DFT results

1. ZrC (P6/mmm), on the lattice of ZrO: HSE06 calculated band gap 0.00 eV
2. ordered In$_{2.5}$Ga$_{0.5}$PBi$_2$ (No. 5), at the lattice parameters of In$_5$GaAs$_2$Bi$_4$: rVV10 near-Fermi-level density of states (DOS, window half-width ≈ 0.4 eV) 0.142 states/eV per atom
3. alpha-gallium nitride: HSE06 calculated band gap 3.20 eV; vs expt.: band gap = 3.4 eV (hexagonal)
4. ordered PbSnSeS$_{0.5}$Te$_{0.5}$ (No. 8), (001) in-plane biaxial strain of +3%: r²SCAN mean atomic volume 30.2 Å3/atom
5. Ni$_4$NbWAl$_6$ (No. 12), at the lattice parameters of Ti$_4$NbWAl$_6$: HSE06 calculated band gap 0.00 eV
6. CaAs$_3$ (No. 12): r²SCAN (remark: without LO-TO splitting) top zone-centre optical mode 252 cm^-1
7. marcasite-type ruthenium dinitride, under 9 GPa: HSE06 lowest q = 0 optical phonon frequency ν$_{opt}$ (minus sign if imaginary) 180.2 cm^-1
8. ordered CsNa$_{1.5}$Li$_{0.5}$As (No. 6): SG4 (remark: doubtful: the gap is so narrow that the bands may be inverted) hole effective mass m$_h$* harmonically averaged over directions 0.925 mₑ